DFT results

We ran GFN1-xTB (tight binding) on In4P2AsSb in I-4, No. 82 and found that its volume is 28.6 Å³/atom.